Calculated properties

BaSrAg4Sn2S4Se4 (P2)
functional: PET-OMAD-S (machine-learned potential)
Hill shear modulus: 14.64 GPa
VRH Young's modulus: 38.96 GPa
frequency of the highest optical mode at Γ in the computed cell: 330.4 cm-1
mixing energy relative to BaAg2SnS2Se2 and SrAg2SnS2Se2 in the C2 structure: -0.988 meV/atom
Poisson's ratio (Voigt–Reuss–Hill average): 0.331
polycrystalline P-wave velocity: 3.228 km s⁻¹

Fe6PdNi5 (Cmmm)
functional: EAM (force field)
Hill shear modulus: 47.76 GPa
VRH Young's modulus: 128.5 GPa
Poisson's ratio (Voigt–Reuss–Hill average): 0.345
polycrystalline P-wave velocity: 4.827 km s⁻¹
S-wave velocity of the polycrystalline material: 2.345 km s⁻¹
Debye temperature from elastic wave velocities: 345.4 K

Mg5Zr4 (I4/mmm)
functional: EAM (force field)
Hill shear modulus: 27.82 GPa
VRH Young's modulus: 74.83 GPa
single-crystal elastic constant C11: 118.8 GPa
single-crystal elastic constant C12: 40.92 GPa
single-crystal elastic constant C13: 78.04 GPa
single-crystal elastic constant C33: 100.8 GPa

Ru2Pd2SbAs (P-4m2)
functional: PET-OMAD-S (machine-learned potential)
Hill shear modulus: 56.77 GPa
VRH Young's modulus: 153.7 GPa
mixing energy relative to RuPdSb and RuPdAs in the F-43m structure: 6.200 meV/atom
Poisson's ratio (Voigt–Reuss–Hill average): 0.354
polycrystalline P-wave velocity: 5.001 km s⁻¹
S-wave velocity of the polycrystalline material: 2.380 km s⁻¹

Ba5Se3STe (Imm2)
functional: MACE-MPA-0 (machine-learned potential)
Hill shear modulus: 22.43 GPa
VRH Young's modulus: 56.23 GPa
frequency of the highest optical mode at Γ in the computed cell: 184.0 cm-1
mixing energy relative to Ba5Se4Te and Ba5S4Te in the Immm structure: 4.495 meV/atom
Poisson's ratio (Voigt–Reuss–Hill average): 0.253
polycrystalline P-wave velocity: 3.778 km s⁻¹

MgZnIn4Si2N8 (Amm2)
functional: SevenNet-l3i5 (machine-learned potential)
Hill shear modulus: 69.16 GPa
VRH Young's modulus: 179.8 GPa
frequency of the highest optical mode at Γ in the computed cell: 752.3 cm-1
mixing energy relative to MgIn2SiN4 and ZnIn2SiN4 in the I-42m structure: -0.311 meV/atom
Poisson's ratio (Voigt–Reuss–Hill average): 0.300
polycrystalline P-wave velocity: 6.560 km s⁻¹

AgZnCdTlS4 (I-4)
functional: DFT-PBEsol
Hill shear modulus: 18.73 GPa
VRH Young's modulus: 51.17 GPa
frequency of the highest optical mode at Γ in the computed cell: 300.5 cm-1
mixing energy relative to AgCd2TlS4 and AgZn2TlS4 in the I-42m structure: -2.193 meV/atom
Poisson's ratio (Voigt–Reuss–Hill average): 0.366
polycrystalline P-wave velocity: 4.008 km s⁻¹

LaAuZn2Ge (I4mm)
functional: PET-OMat-S (machine-learned potential)
Hill shear modulus: 33.36 GPa
VRH Young's modulus: 87.83 GPa
single-crystal elastic constant C11: 119.3 GPa
single-crystal elastic constant C12: 51.87 GPa
single-crystal elastic constant C13: 66.97 GPa
single-crystal elastic constant C33: 106.8 GPa

Mn2AuC (R-3m)
functional: PET-OMat-S (machine-learned potential)
Hill shear modulus: 58.27 GPa
VRH Young's modulus: 155.4 GPa
single-crystal elastic constant C11: 241.0 GPa
single-crystal elastic constant C12: 105.8 GPa
single-crystal elastic constant C13: 115.6 GPa
single-crystal elastic constant C33: 241.0 GPa

RhCuNi2Pd2 (I4mm)
functional: PET-OMat-S (machine-learned potential)
Hill shear modulus: 67.61 GPa
VRH Young's modulus: 179.4 GPa
frequency of the highest optical mode at Γ in the computed cell: 244.1 cm-1
mixing energy relative to RhNi3Pd2 and RhCu3Pd2 in the P4/mmm structure: -3.628 meV/atom
Poisson's ratio (Voigt–Reuss–Hill average): 0.327
polycrystalline P-wave velocity: 5.008 km s⁻¹

Fe5As4 (Imm2)
functional: PET-OMat-S (machine-learned potential)
Hill shear modulus: 58.69 GPa
VRH Young's modulus: 152.9 GPa
frequency of the highest optical mode at Γ in the computed cell: 295.9 cm-1
Poisson's ratio (Voigt–Reuss–Hill average): 0.302
polycrystalline P-wave velocity: 5.188 km s⁻¹
S-wave velocity of the polycrystalline material: 2.761 km s⁻¹

Ca2Al3Se6 (C2/m)
functional: PET-MAD-S 1.6 (machine-learned potential)
Hill shear modulus: 34.95 GPa
VRH Young's modulus: 86.91 GPa
frequency of the highest optical mode at Γ in the computed cell: 357.1 cm-1
Poisson's ratio (Voigt–Reuss–Hill average): 0.243
polycrystalline P-wave velocity: 4.973 km s⁻¹
S-wave velocity of the polycrystalline material: 2.896 km s⁻¹

InGa3AlSb5 (Cm)
functional: DFT-PBEsol
Hill shear modulus: 27.93 GPa
VRH Young's modulus: 70.54 GPa
Poisson's ratio (Voigt–Reuss–Hill average): 0.263
empirically estimated Vickers hardness: 4.217 GPa
polycrystalline P-wave velocity: 4.029 km s⁻¹
S-wave velocity of the polycrystalline material: 2.285 km s⁻¹

Nb2VW9 (Immm)
functional: PET-OMAD-S (machine-learned potential)
Hill shear modulus: 99.33 GPa
VRH Young's modulus: 264.4 GPa
frequency of the highest optical mode at Γ in the computed cell: 257.4 cm-1
mixing energy relative to VW3 and NbW3 in the Fm-3m structure: 7.183 meV/atom
Poisson's ratio (Voigt–Reuss–Hill average): 0.331
polycrystalline P-wave velocity: 4.865 km s⁻¹

Mg2GeSe4 (I-42m)
functional: PET-OMat-S (machine-learned potential)
Hill shear modulus: 11.45 GPa
VRH Young's modulus: 29.99 GPa
single-crystal elastic constant C11: 40.34 GPa
single-crystal elastic constant C12: 15.89 GPa
single-crystal elastic constant C13: 23.35 GPa
single-crystal elastic constant C33: 30.83 GPa

LiCdInTe3 (P1)
functional: DFT-r2SCAN
Hill shear modulus: 12.31 GPa
VRH Young's modulus: 32.39 GPa
Poisson's ratio (Voigt–Reuss–Hill average): 0.316
polycrystalline P-wave velocity: 3.014 km s⁻¹
S-wave velocity of the polycrystalline material: 1.563 km s⁻¹
Debye temperature from elastic wave velocities: 160.9 K

CoCuInBi (Pmn2_1)
functional: PET-OMat-S (machine-learned potential)
Hill shear modulus: 26.95 GPa
VRH Young's modulus: 72.70 GPa
Poisson's ratio (Voigt–Reuss–Hill average): 0.349
polycrystalline P-wave velocity: 3.387 km s⁻¹
S-wave velocity of the polycrystalline material: 1.633 km s⁻¹
Debye temperature from elastic wave velocities: 207.3 K

AtCl3 (Cmc21)
functional: rVV10
Hill shear modulus: 5.02 GPa
VRH Young's modulus: 13.54 GPa
Poisson's ratio (Voigt–Reuss–Hill average): 0.349

PbSiO3 (lead metasilicate) (Pm-3m)
functional: vdW-DF
Hill shear modulus: 107.5 GPa
VRH Young's modulus: 268.6 GPa
single-crystal elastic constant C11: 237.6 GPa
single-crystal elastic constant C12: 148.6 GPa
single-crystal elastic constant C44: 191.4 GPa
Poisson's ratio (Voigt–Reuss–Hill average): 0.249
measured: PbSiO3 (amorphous): Young's modulus 44.08 GPa

Pt3Ni2Al (Cmmm)
functional: PET-OMat-S (machine-learned potential)
Hill shear modulus: 76.88 GPa
VRH Young's modulus: 204.9 GPa
Poisson's ratio (Voigt–Reuss–Hill average): 0.333
polycrystalline P-wave velocity: 4.556 km s⁻¹
S-wave velocity of the polycrystalline material: 2.282 km s⁻¹
Debye temperature from elastic wave velocities: 318.7 K

Li6VSbO8 (P2)
functional: SevenNet-l3i5 (machine-learned potential)
Hill shear modulus: 45.75 GPa
VRH Young's modulus: 115.0 GPa
frequency of the highest optical mode at Γ in the computed cell: 742.2 cm-1
mixing energy relative to Li3VO4 and Li3SbO4 in the P2/c structure: 8.974 meV/atom
Poisson's ratio (Voigt–Reuss–Hill average): 0.257
polycrystalline P-wave velocity: 6.072 km s⁻¹

Y2NiAs2 (P6_3/mmc)
functional: PET-OMat-S (machine-learned potential)
Hill shear modulus: 49.80 GPa
VRH Young's modulus: 126.7 GPa
single-crystal elastic constant C11: 166.5 GPa
single-crystal elastic constant C12: 70.46 GPa
single-crystal elastic constant C13: 61.43 GPa
single-crystal elastic constant C33: 123.6 GPa

Sc8Pt4Cu2ZnCd (P2/m)
functional: PET-OMAD-S (machine-learned potential)
Hill shear modulus: 46.32 GPa
VRH Young's modulus: 122.9 GPa
frequency of the highest optical mode at Γ in the computed cell: 278.1 cm-1
mixing energy relative to Sc4Pt2CuZn and Sc4Pt2CuCd in the R-3m structure: 0.602 meV/atom
Poisson's ratio (Voigt–Reuss–Hill average): 0.327
polycrystalline P-wave velocity: 4.579 km s⁻¹

Cd4ZnS4Te (I-4m2)
functional: PET-OMat-S (machine-learned potential)
Hill shear modulus: 17.96 GPa
VRH Young's modulus: 48.20 GPa
single-crystal elastic constant C11: 80.41 GPa
single-crystal elastic constant C12: 27.78 GPa
single-crystal elastic constant C13: 44.07 GPa
single-crystal elastic constant C33: 64.84 GPa

AuHgS (C2/m)
functional: PET-OMAD-S+D3(BJ) (machine-learned potential)
remark: doubtful: it relaxed to a cell whose proportions differ from the given one's by over 8%
Hill shear modulus: 6.41 GPa
VRH Young's modulus: 18.25 GPa
Poisson's ratio (Voigt–Reuss–Hill average): 0.424
polycrystalline P-wave velocity: 2.103 km s⁻¹
S-wave velocity of the polycrystalline material: 0.764 km s⁻¹
Debye temperature from elastic wave velocities: 92.65 K

MnCo3Fe6Ni6 (I4mm)
functional: MACE-MPA-0 (machine-learned potential)
Hill shear modulus: 70.78 GPa
VRH Young's modulus: 184.2 GPa
frequency of the highest optical mode at Γ in the computed cell: 251.7 cm-1
mixing energy relative to Mn2Fe3Ni3 and Co2Fe3Ni3 in the P4mm structure: 13.67 meV/atom
Poisson's ratio (Voigt–Reuss–Hill average): 0.301
polycrystalline P-wave velocity: 5.459 km s⁻¹

CoMg4 (Pm-3m)
functional: PET-OMat-S (machine-learned potential)
Hill shear modulus: 9.67 GPa
VRH Young's modulus: 26.98 GPa
single-crystal elastic constant C11: 103.9 GPa
single-crystal elastic constant C12: 12.09 GPa
single-crystal elastic constant C44: 0.44 GPa
frequency of the highest optical mode at Γ in the computed cell: 386.3 cm-1

TaNbMoMn (P4mm)
functional: PET-OMat-S (machine-learned potential)
Hill shear modulus: 73.05 GPa
VRH Young's modulus: 197.1 GPa
single-crystal elastic constant C11: 366.4 GPa
single-crystal elastic constant C12: 141.3 GPa
single-crystal elastic constant C13: 143.7 GPa
single-crystal elastic constant C33: 364.9 GPa

Zr8Ga2BC (P422)
functional: MACE-MPA-0 (machine-learned potential)
Hill shear modulus: 42.10 GPa
VRH Young's modulus: 111.1 GPa
frequency of the highest optical mode at Γ in the computed cell: 308.6 cm-1
mixing energy relative to Zr4GaB and Zr4GaC in the P4/mcc structure: 0.012 meV/atom
Poisson's ratio (Voigt–Reuss–Hill average): 0.319
polycrystalline P-wave velocity: 4.838 km s⁻¹

TaRhCoZn (F-43m)
functional: PET-OMat-S (machine-learned potential)
remark: doubtful: the cell is unstable against strain in DFT
Hill shear modulus: 52.25 GPa
VRH Young's modulus: 144.0 GPa
single-crystal elastic constant C11: 222.5 GPa
single-crystal elastic constant C12: 184.2 GPa
single-crystal elastic constant C44: 99.46 GPa
Poisson's ratio (Voigt–Reuss–Hill average): 0.378

Rb3RhCl6 (P-3m1)
functional: DFT-PBEsol
Hill shear modulus: 6.07 GPa
VRH Young's modulus: 14.90 GPa
single-crystal elastic constant C11: 18.86 GPa
single-crystal elastic constant C12: 5.19 GPa
single-crystal elastic constant C13: 2.58 GPa
single-crystal elastic constant C33: 23.46 GPa

CsRbS2 (Imm2)
functional: MACE-MPA-0 (machine-learned potential)
Hill shear modulus: 5.40 GPa
VRH Young's modulus: 14.42 GPa
Poisson's ratio (Voigt–Reuss–Hill average): 0.335
polycrystalline P-wave velocity: 2.764 km s⁻¹
S-wave velocity of the polycrystalline material: 1.377 km s⁻¹
Debye temperature from elastic wave velocities: 133.2 K